* HoMn₆Sn₆ [P6/mmm, #191]: DFT-r2SCAN theoretical density 8.02 g/cc, decomposition energy (negative if stable) 2 meV atom⁻¹, density of states at the Fermi level 0.52 per eV per atom
* Ba₂NbN₃ [C2/c, #15]: DFT-r2SCAN G 31 GPa, elastic modulus (E) 81 GPa